Simulation summary

reaction Ru(C2H5)Cp(CO)2* + O* → Ru(C2H4)Cp(CO)2* + OH* on Ru(10-15) precovered with 5.9 O per nm², 1.69 nm² surface supercell by optB88-vdW//rev-vdW-DF2 (remark: the same calculation in rev-vdW-DF2 missed its lab check on clean surfaces' barriers; the layer rearranges into a higher form than its reference, and a lower one may exist; the search may have missed a lower arrangement of the layer) → reaction barrier referenced to the separately adsorbed reactants 2.02 eV
the reaction Al(CH3)3Cl* + MoO2Cl* → Al(CH3)2Cl* + MoO2(CH3)Cl* on Mo(110) by rev-vdW-DF2 (remark: this method missed its lab check; a pose with a barely broken bond is lower; a lower minimum lies just before the saddle; only an estimate, as no saddle converged; further bonds break past the saddle) → reaction barrier referenced to the separately adsorbed reactants 0.23 eV